crystal & symmetry & method & remark & formation energy referenced to the R$\bar{3}$m phases of NaBiS$_2$ and LiBiS$_2$ [meV atom⁻¹] \\
\hline
monoclinic sodium lithium bismuth sulfide NaLi$_2$Bi$_3$S$_6$ & C2/m & PBEsol & doubtful: it includes the strain energy of another functional's geometry & 7.637 \\
monoclinic sodium lithium bismuth sulfide Na$_2$LiBi$_3$S$_6$ & C2/m & optB88-vdW & doubtful: the cell and its end members may not have kept one structure & 6.076 \\